Calculated properties

Crystal	System	Method	Remark	Result
4H-CSi	complex formed by a vanadium dopant on a Si site and interstitial H, 4H polytype, charge +1, spin 1/2, on the quasi-cubic site of Si, about C1 symmetry, nucleus: C with 4 Si at 1.85 to 1.89 Å, 3.95 Å from the atom with the most spin	r²SCAN on HSE06 geometries	in a test radical the isotropic part was over 25% off the all-electron value	isotropic ¹³C hyperfine coupling constant 11.0 MHz; dipolar part of the ¹³C hyperfine interaction, (A∥ − A$_{iso}$)/2 1.33 MHz
cubic diamond (C)	Be-H pair (Be$_{\mathrm{C}}$–H$_{\mathrm{i}}$), charge 0, spin 1/2, about Cs symmetry, nucleus: C with 4 C at 1.53 to 1.56 Å, 2.41 Å from the atom with the most spin	DD-PBE0 on HSE06 geometries	probably depends on the cell's size	isotropic ¹³C hyperfine coupling constant 13.4 MHz; dipolar part of the ¹³C hyperfine interaction, (A∥ − A$_{iso}$)/2 4.92 MHz; Voronoi atomic spin population ρ 0.034 electrons